First-principles data

According to r2SCAN, an O atom (bonded to 1 In, 1 Ga and 2 Zn; 3.85 Å from the defect) at interstitial H (charge +1; as a hydroxyl; nearest metals Ga at 2.4 Å, Zn at 2.5 Å, In at 2.9 Å, Zn at 3.0 Å and Ga at 3.3 Å) in amorphous InGaZnO4 cooled from the melt at 3 K/ps (remark: not checked against measurements; a learned potential made the glass; without the cell's charged background, about 0.2 eV higher per unit of positive charge; with the core hole its sign may differ) has an initial-state ΔBE(O 1s) vs. the O mean in the defect-free film of 0.11 eV and an initial-state oxygen 1s core-electron binding energy minus that of the same atom without the defect of 0.25 eV.
According to r2SCAN, an O atom (bonded to 1 In and 2 Zn; to 1 In and 3 Zn without the defect; 3.09 Å from the defect) at an O vacancy (charge 0; the missing O was bonded to 1 In and 3 Zn; nearest metals Zn at 1.7 Å, Zn at 1.7 Å, Zn at 1.7 Å, In at 2.5 Å and In at 3.4 Å) in amorphous InZnO_x (In/Zn = 1/5) (remark: not checked against measurements; a learned potential made the glass; with the core hole its sign may differ) has an initial-state ΔBE(O 1s) vs. the O mean in the defect-free film of -0.08 eV and an initial-state oxygen 1s core-electron binding energy minus that of the same atom without the defect of -0.22 eV.
According to r2SCAN, an O atom (bonded to 3 In; 2.72 Å from the defect) at an O vacancy holding two H (charge 0; as two H on metals; the missing O was bonded to 4 In; nearest metals In at 2.1 Å, In at 2.2 Å, In at 2.3 Å, In at 2.4 Å and Ga at 3.2 Å) in amorphous In-Ga-Zn-O (In:Ga:Zn = 4:1:1) (remark: not checked against measurements; a learned potential made the glass; with the core hole its sign may differ) has an initial-state ΔBE(O 1s) vs. the O mean in the defect-free film of 0.02 eV and an initial-state oxygen 1s core-electron binding energy minus that of the same atom without the defect of -0.11 eV.
According to r2SCAN, an O atom (bonded to 3 In and 1 Zn; 2.63 Å from the defect) at interstitial H (charge +1; as a hydroxyl; nearest metals Zn at 2.3 Å, In at 2.4 Å, In at 2.4 Å, In at 2.6 Å and In at 3.7 Å) in amorphous InZnO_x (In/Zn = 5/1) (remark: not checked against measurements; a learned potential made the glass; without the cell's charged background, about 0.2 eV higher per unit of positive charge; with the core hole its sign may differ) has an initial-state ΔBE(O 1s) vs. the O mean in the defect-free film of 0.64 eV and an initial-state oxygen 1s core-electron binding energy minus that of the same atom without the defect of 0.04 eV.
According to r2SCAN, an O atom (bonded to 3 Ga; 3.76 Å from the defect) at an O vacancy (charge 0; the missing O was bonded to 2 Ga; nearest metals Ga at 1.4 Å, Ga at 1.6 Å, Ga at 2.7 Å, Ga at 3.6 Å and Ga at 3.6 Å) in amorphous Ga2O3 (remark: not checked against measurements; a learned potential made the glass; with the core hole its sign may differ) has an initial-state ΔBE(O 1s) vs. the O mean in the defect-free film of -0.18 eV and an initial-state oxygen 1s core-electron binding energy minus that of the same atom without the defect of -0.01 eV.
According to r2SCAN, an O atom (neighbours Ga at 1.84 Å (which has 3 O), In at 2.09 Å (5 O), In at 2.13 Å (6 O); 3.39 Å from the defect) at an O vacancy holding one H (charge -1; as H on metal; the missing O was bonded to 2 In and 2 Ga; nearest metals In at 1.9 Å, Ga at 1.9 Å, Ga at 2.1 Å, In at 2.6 Å and Ga at 3.5 Å) in amorphous In-Ga oxide (In:Ga = 2:1) (remark: not checked against measurements; a learned potential made the glass; metals trap two of the electrons, and in HSE06 such forms are almost never as stable as charge +1; without the cell's charged background, about 0.2 eV higher per unit of positive charge; with the core hole its sign may differ) has an initial-state ΔBE(O 1s) vs. the O mean in the defect-free film of -0.12 eV and an initial-state oxygen 1s core-electron binding energy minus that of the same atom without the defect of -0.56 eV.
At the r2SCAN level, an O atom (bonded to 2 In and 2 Zn; 3.53 Å from the defect) at an O vacancy with one H 2.1 Å away (charge -1; as H on metal; the missing O was bonded to 3 In and 1 Zn; the metals nearest to the vacant site are In at 1.6 Å, In at 1.8 Å, Zn at 2.4 Å, In at 2.8 Å and In at 3.5 Å) in amorphous In-Ga-Zn-O (In:Ga:Zn = 10:1:1) (remark: not checked against measurements; a learned potential made the glass; it may ionize in a larger cell; metals trap two of the electrons, and in HSE06 such forms are almost never as stable as charge +1; without the cell's charged background, about 0.2 eV higher per unit of positive charge; with the core hole its sign may differ) shows an initial-state ΔBE(O 1s) vs. the O mean in the defect-free film of 0.03 eV and an initial-state oxygen 1s core-electron binding energy minus that of the same atom without the defect of 0.05 eV.
At the r2SCAN level, an O atom (bonded to 2 In and 2 Zn; 3.93 Å from the defect) at an O vacancy holding one H (charge +1; as H on metal; the missing O was bonded to 3 In and 1 Zn; nearest metals In at 2.1 Å, Zn at 2.4 Å, In at 2.6 Å, In at 2.7 Å and In at 3.0 Å) in amorphous InZnO_x (In/Zn = 2/1) (remark: not checked against measurements; a learned potential made the glass; includes a lasting rearrangement of the glass; without the cell's charged background, about 0.2 eV higher per unit of positive charge; with the core hole its sign may differ) shows an initial-state ΔBE(O 1s) vs. the O mean in the defect-free film of 0.65 eV and an initial-state oxygen 1s core-electron binding energy minus that of the same atom without the defect of 0.28 eV.
According to r2SCAN, an O atom (bonded to 2 In and 1 Ga; 3.51 Å from the defect) at an O vacancy holding two H (charge 0; as two H on metals; the missing O was bonded to 3 In; nearest metals In at 1.9 Å, In at 2.1 Å, In at 2.3 Å, In at 3.1 Å and Ga at 3.4 Å) in amorphous In-Ga-Zn-O (In:Ga:Zn = 2:1:1) (remark: not checked against measurements; a learned potential made the glass; with the core hole its sign may differ) has an initial-state ΔBE(O 1s) vs. the O mean in the defect-free film of -0.07 eV and an initial-state oxygen 1s core-electron binding energy minus that of the same atom without the defect of 0.03 eV.
At the r2SCAN level, an O atom (bonded to 2 Ga and 1 Zn; 3.76 Å from the defect) at an O vacancy (charge 0; the missing O was bonded to 2 Ga and 1 Zn; nearest metals Ga at 1.4 Å, Zn at 1.9 Å, Ga at 2.0 Å, Ga at 3.3 Å and Ga at 3.4 Å) in amorphous Ga-Zn oxide (Ga:Zn = 1:1) (remark: not checked against measurements; a learned potential made the glass; with the core hole its sign may differ) shows an initial-state ΔBE(O 1s) vs. the O mean in the defect-free film of -0.05 eV and an initial-state oxygen 1s core-electron binding energy minus that of the same atom without the defect of -0.10 eV.
According to r2SCAN, an O atom (bonded to 2 In and 2 Zn; 2.89 Å from the defect) at an O vacancy holding one H (charge -1; as H on metal; the missing O was bonded to 2 In and 2 Zn; nearest metals Zn at 1.9 Å, In at 2.1 Å, In at 2.3 Å, Zn at 2.7 Å and Zn at 3.2 Å) in amorphous InZnO_x (In/Zn = 1/2) (remark: not checked against measurements; a learned potential made the glass; it may ionize in a larger cell; metals trap two of the electrons, and in HSE06 such forms are almost never as stable as charge +1; without the cell's charged background, about 0.2 eV higher per unit of positive charge; with the core hole its sign may differ) has an initial-state ΔBE(O 1s) vs. the O mean in the defect-free film of 0.22 eV and an initial-state oxygen 1s core-electron binding energy minus that of the same atom without the defect of 0.18 eV.
According to r2SCAN, an O atom (bonded to 1 Ga and 3 Zn; 3.84 Å from the defect) at interstitial H (charge +1; as a hydroxyl; nearest metals Zn at 2.4 Å, Ga at 2.5 Å, Zn at 2.6 Å, Zn at 2.6 Å and Zn at 2.8 Å) in amorphous GaZnO_x (Ga/Zn = 1/5) (remark: not checked against measurements; a learned potential made the glass; includes a lasting rearrangement of the glass; without the cell's charged background, about 0.2 eV higher per unit of positive charge; with the core hole its sign may differ) has an initial-state ΔBE(O 1s) vs. the O mean in the defect-free film of -0.24 eV and an initial-state oxygen 1s core-electron binding energy minus that of the same atom without the defect of -0.12 eV.